DFT results

When a 5-layer stack of WSe2 in AbA BcB CbC BcB CbC stacking (sites lettered from the bottom, anions in capitals) is calculated with HSE06-D3(BJ) on r2SCAN+rVV10 geometries (remark: not checked against measurements), the potential step ΔV (upper minus lower vacuum) is -44.9 mV and the 2D electric polarization along the upward surface normal is -0.398 pC/m.
We ran RPBE on Si substituting for Al at the metastable form of the coincidence interface of RuAl(110) with O-terminated α-quartz SiO2(0001) (Γ = 1/1.26 atoms/nm², 10:6 interface supercell, twisted by 0°, SiO₂ lattice strained 1.1% and -1%) (remark: not checked against measurements; an idealized interface, with no sites tried inside the SiO2; the partner has distorted; the clean interface may be only metastable; the host has moments that may be an artifact; the interface was relaxed in a higher electronic state) and found that its ΔE_seg for the lowest-energy segregation site, bulk RuAl substitutional reference (negative = attractive) is -0.28 eV.
We ran LAK on r2SCAN geometries on Mo-substituted β-Ga₂O₃ (C2/m, Mo on Ga sites, Mo/(Mo+Ga) = 8.33 at.%, 3.2×10²¹ cm⁻³) (charge-neutral periodic doping, site bonded to 6 oxygen atoms, cell fixed to the undoped r2SCAN lattice, no spin-orbit interaction) (remark: not checked against measurements) and found that its projection of the CBM state onto Mo is 2.3 % and its spin splitting at the bottom of the conduction band (E_minority − E_majority) is 0.042 eV.
When bulk tetragonal BaTiO₃ (space group P4mm) (at -3% biaxial strain in its (001) plane) is calculated with r2SCAN+rVV10 (remark: not checked against measurements), the spontaneous polarization normal to (001) is 52.2 μC/cm².